Calculated properties

amorphous HfO2 with 6.7 OH/nm², reaction O-H* + IMe → O* and (IMe·H)* (IMe = 1,3-dimethylimidazol-2-ylidene), 1.19 nm² slab cell, gas phase at 10 Pa | transition-state theory on optB88-vdW//r²SCAN+rVV10 (remark: r2SCAN+rVV10 missed its lab check on sticking probabilities; no saddle was found; one patch of a glass that a learned potential made; the product can fall back, so it assumes a further step that takes 1 s) | log10 of the net rate per site in s⁻¹ at 150 °C, for this reaction in the absence of competing ones -1.2 | log10 of the net rate per site in s⁻¹ at 250 °C, for this reaction in the absence of competing ones -0.9 | log10 of the net rate per site in s⁻¹ at 350 °C, for this reaction in the absence of competing ones -1.3 | log10 of the net rate per site in s⁻¹ at 450 °C, for this reaction in the absence of competing ones -2.9
thermal ALD of Ir on Ir(111) from Ir(EtCp)(cod), then chd, doses: 10 Pa for 2 s then 100 Pa for 10 s, with 5 s purges, chd: 1,3-cyclohexadiene, cod: 1,5-cyclooctadiene | a mean-field microkinetic model on optB88-vdW//rev-vdW-DF2 (worse than guessing on published processes) (remark: this model missed its lab check; the model has no sink for the precursor's carbon, so any that stays limits growth; no growth of Ir, with solid C favoured; that may be false, as this functional puts deposition too far uphill) | net GPC (Ir, 100 °C) 0.00 atoms/nm² | net GPC (Ir, 300 °C) 0.00 atoms/nm² | net GPC (Ir, 400 °C) 0.00 atoms/nm²